| Crystal | Space group | System | Method | Remark | Result |
|---|---|---|---|---|---|
| atomic O adsorbed on Si0.5Ge0.5(100)-(2×1), with one Cl on each dimer atom | - | coverage 0.82 per nm² | ωB97M-V//r2SCAN+rVV10 | not checked against measurements; one random arrangement of the alloy; a bond of the surface opens | adsorption energy (negative if bound) -6.61 eV; adsorption energy (against half a free O2 molecule) -3.93 eV |
| methyl-terminated OSG (SiCOH) with Me/Si ≈ 0.33 (Si30C10O55H30 cell) | - | reaction Si-O + NH3 → Si-NH2 + H-O of one molecule with one Si-O bond, one site chosen for a low-lying TS, d(Si–O) = 1.62 Å, ∠Si–O–Si = 122°, 4 O on the attacked Si, 2 Si on the leaving O | r2SCAN on r2SCAN+rVV10 geometries | barely checked against measurements; the glass is a bond-switching model; probably about 0.2 eV too low, to judge by coupled cluster on molecules; the starting state may be no true minimum | activation barrier (from the molecule's lowest state beside the bond) 1.20 eV |
| ClF3 adsorbed on bare NiSi(010), in the setting Pnma, whose b is the shortest axis | - | coverage 0.89 per nm², reacted: split into Cl (on Si) and 3 × F (on Si), 3 Cl-F bonds opened | r2SCAN+rVV10 | not checked against measurements; the thin slab distorts; the surface is metastable, as it has a lower form | reactive adsorption energy from the gas (negative if exothermic) -14.14 eV |
| Co on Mo's site beside a vacancy of S in free-standing monolayer 2H-MoS2 | - | - | r2SCAN+rVV10 + spin-orbit coupling | such values missed their lab check | transition level above valence band (+1/0) 0.22 eV; transition level below conduction band (+1/0) 1.51 eV; transition level relative to the vacuum level (+1/0) -5.90 eV; transition level above valence band (0/-1) 1.23 eV; transition level below conduction band (0/-1) 0.50 eV; transition level relative to the vacuum level (0/-1) -4.89 eV |
| the gas-phase reaction GeMe2(OH)2 → GeMe2(OH) + OH | - | - | PBE0-D3(BJ) | not checked against measurements | bond dissociation enthalpy at 298 K 435.0 kJ/mol; reaction entropy at 298 K and 1 bar 164 J/(mol K) |
| monoclinic HfO2 | - | carbon substitutional on oxygen paired with a strontium substitutional on hafnium, charge +2, at a 3-fold site of O, C1 symmetry, local vibrational mode: the 3rd highest of 3, mostly of atoms other than the defect's C | r²SCAN | may lie within the host's longitudinal optical band | share of the mode's kinetic energy (on an O 1.30 Å from the defect's C) 0.43; share of the mode's kinetic energy (on an O 1.35 Å from the defect's C) 0.42; share of the mode's kinetic energy (on the defect's C) 0.10 |
| wurtzite polymorph of GaN | - | ε_biax = -2%, (0001) film, single ferroelectric domain | DFT-LDA | not checked against measurements | piezoelectric constant e33 0.62 C/m²; piezoelectric constant e31 -0.66 C/m²; piezoelectric constant e15 -0.43 C/m²; piezoelectric constant e31,f of a clamped film -0.81 C/m² |
| the reaction Ru(dmbd)* + O* → Ru(CH3C(CH2)C(CH2)CH2)* + OH* on Ru(10-15) | - | dmbd: 2,3-dimethylbutadiene | rev-vdW-DF2 | this method puts whole depositions too far uphill | reaction energy (each species adsorbed separately) -0.20 eV |
| Al2Cu | I4/mcm | randomly distributed Al_Cu substitutional defects, concentration 19% on the copper sublattice, 6.2 per 100 sites overall | r2SCAN on PBEsol geometries | - | rough share of the projected density of states at the Fermi level (on Cu) 47 %; rough share of the projected density of states at the Fermi level (on Al) 53 % |
| scission of Al(CH3)F2* into Al(CH3)F* and F* on γ-TiAl(110) terminated by Al | - | - | r2SCAN+rVV10//rev-vdW-DF2 | this method puts whole depositions too far uphill; the slab's lower magnetic state isn't used | reaction energy (each species adsorbed separately) 0.51 eV |
| amorphous Ga-Zn-O with Ga:Zn = 1:2 | - | Zn atom (neighbours O at 1.92, 1.97 and 1.98 Å; nearest metal Ga at 2.86 Å; 1.73 Å from the defect) at an O vacancy (charge +1; the missing O was bonded to 2 Ga and 2 Zn; nearest metals Zn at 1.7 Å, Ga at 1.8 Å, Ga at 2.2 Å, Zn at 2.9 Å and Ga at 3.6 Å) | HSE06 on r2SCAN geometries | not checked against measurements; a learned potential made the glass; the isotropic part lacks core polarization; this form is never the stable one in HSE06 | isotropic ⁶⁷Zn hyperfine coupling 124 MHz; principal ⁶⁷Zn hyperfine value (smallest in size) 114 MHz; principal ⁶⁷Zn hyperfine value (middle in size) 117 MHz; principal ⁶⁷Zn hyperfine value (largest in size) 140 MHz |
| lone copper adatom at an A step on Cu(111) whose edge has zinc in every second site | - | - | RPBE | the added element's arrangement is assumed | energy at the step's foot relative to the terrace -0.504 eV |
| AlNi | Pm-3m | self-supporting film (orientation (100), thickness 0.72 nm), 5 atomic layers thick, Al-terminated top and bottom, top side covered with 6.1 ordered F adatoms per nm², current in the [010] direction at 300 K | r²SCAN | not checked against measurements | ballistic conductance per width (Fermi level shifted by -0.2 eV) 8.62 G₀/nm; ballistic conductance per width (Fermi level shifted by -0.1 eV) 7.43 G₀/nm; ballistic conductance per width (Fermi level shifted by +0.1 eV) 8.37 G₀/nm; ballistic conductance per width (Fermi level shifted by +0.2 eV) 8.63 G₀/nm |
| bixbyite In2O3 | Ia-3 | fluorine substitutional on oxygen paired with an indium-site vacancy, charge -1, spin 1/2, on the In site with 6 O at a mean 2.19 Å, about C1 symmetry, nucleus: In with 6 O at 2.11 to 2.27 Å, 2.27 Å from the atom with the most spin | DD-PBE0 on HSE06 geometries | this charge is never the stable one | net spin on the atom (in its Voronoi cell) -0.005 electrons |
| thermal atomic layer deposition of Rh on Rh(111) from Rh(CH2CHCH2)(CO)2 and CH3CH2OH, with Rh(CH2CHCH2)(CO)2 dosed first | - | doses: 10 Pa for 2 s then 100 Pa for 10 s, with 5 s purges | a mean-field microkinetic model on r2SCAN+rVV10//rev-vdW-DF2 (worse than guessing on published processes) | this model missed its lab check; the model has no sink for the precursor's carbon, so any that stays limits growth; the slab's lower magnetic state isn't used; no growth of Rh, with solid C favoured; that may be false, as this functional puts deposition too far uphill; not yet steady | net Rh growth per cycle (100 °C) 0.0061 atoms/nm² |
| insertion channel of the gas-phase SiF2 + BCl3 reaction leading to BCl2SiClF2 | - | - | ωB97X-D3(BJ) | - | Hirshfeld charge on the B in the product 0.07 e; Hirshfeld charge on the Si in the product 0.42 e |
| interstitial O solute at an asymmetric Σ23 40.5° grain boundary in bcc Mo with (5 -14 3)/(-5 -13 6) boundary planes | - | site no. 63 of 86 in order of increasing energy from a machine-learning potential, 0.66 solutes per nm² | LAK + Landauer transport | the same calculation in r2SCAN missed its lab check on pure metals' clean boundaries; it moved off that site as it relaxed | specific resistance added to the clean boundary's 0.093 fΩ m²; specific resistance 1.07 fΩ m²; mean electron reflection probability (incident from the (5 -14 3) grain) 56.0 %; mean electron reflection probability (incident from the (-5 -13 6) grain) 55.2 %; Landauer conductance per area 0.5204 ×10¹⁵ S/m² |
| 2H-Se2W | - | nitrogen substitutional on selenium paired with a tantalum substitutional on tungsten, 2H polytype, at the measured lattice, charge -1, Cs symmetry, local vibrational mode: the 4th highest of 4, mostly of atoms other than the defect's N, in a phonon gap | r²SCAN | - | share of the mode's kinetic energy (on a Ta 2.03 Å from the defect's N) 0.23; share of the mode's kinetic energy (on a W 2.01 Å from the defect's N) 0.21; share of the mode's kinetic energy (on a W 2.00 Å from the defect's N) 0.20 |
| TiSi2 | Fddd | interstitial Ti, Ti-Si dumbbell on Si's site, lowest such form found, with a the shortest axis and c the longest | r²SCAN | - | relaxation volume (96-site supercell) 22.8 Å³; Bader charge of the interstitial Ti atom 0.90 e |
| c-Si | - | gallium substitutional paired with a lattice vacancy, overall spin moment 1 μB when the defect charge is 0, 2 μB when it is -1 | r²SCAN | the spin is unsure; this method missed its lab check | transition level above valence band (0/-1) 0.45 eV; transition level below conduction band (0/-1) 0.33 eV |
| Si2Zr (111) | Cmcm | outer planes as cut: Si2/Si/Zr/Zr at depths of 0.0/0.8/0.9/1.7 Å, axes: 3.7 × 14.8 × 3.7 Å | optB88-vdW//rev-vdW-DF2 | not checked against measurements | surface energy (at mid-range chemical potentials) 1.67 J/m2 |
| quartz (O2Si) | P3221 | nitrogen at an interstitial site | r2SCAN with HSE06 band edges | a lower state may be missing | zero phonon line (hole capture at charge -1) 4.73 eV; relaxation energy (hole capture at charge -1) 2.19 eV; mean phonon energy (hole capture at charge -1) 73 meV; classical barrier to nonradiative capture (hole capture at charge -1) 0.73 eV; emission width at 300 K (hole capture at charge -1) 1.00 eV |
| cyclo[CH2CH2CH2CH2CH2CH2CHCH] adsorbed on Si-terminated PtSi(011) (axes b < a < c) | - | - | rev-vdW-DF2 | - | zero-point energy change on adsorption 0.04 eV; net Bader charge on the adsorbate -1.06 e; work function change on adsorption (one adsorbate per 1.58 nm²) -0.50 eV; highest harmonic wavenumber of the adsorbate 2973 cm-1 |
| CSi | P63mc | Sc_Si at the (4,1) SF on (0001), charge state -1 in 4H, measured from its bulk cubic site on whichever side of the polar fault is lower in energy, Zhdanov numbers listed towards the Si-terminated face | PBEsol on rescaled r2SCAN geometries (VASP) | not checked against measurements; uncertain by about 0.005 eV from the potential step across the fault | site energy (0.3 Å from the fault's middle towards the cation face, in cubic stacking) 0.184 eV; site energy (2.2 Å from the fault's middle towards the anion face, in cubic stacking) 0.266 eV; site energy (4.7 Å from the fault's middle towards the anion face, in cubic stacking) 0.090 eV |